Calculated properties

Q: What does DFT-HSE06 give for the (001) facet of Mg4CdS5 (I-4m2) (terminated by half a layer of Cd, with S beneath, from the bulk band edges)?
A: The ionization potential is 6.58 eV.

Task: estimate the DFT-r2SCAN result for the (110) facet of spinel zinc aluminum selenide (terminated by half a layer of Se, with half a layer of Al, half a layer of Se and ZnAlSe2 beneath, from the bulk band edges).
Answer: ionization potential 6.58 eV

Task: estimate the DFT-r2SCAN result for the (110) surface of Gd3NbO7 (C2221) (ending in O over O, O and O, from the bulk band edges).
Answer: ionization potential 6.74 eV

Task: estimate the DFT-HSE06 result for the (103) facet of Sr3Sc2O6 (I4/mmm) (Sr-terminated, with 2 O beneath, from the bulk band edges).
Answer: ionization potential 4.11 eV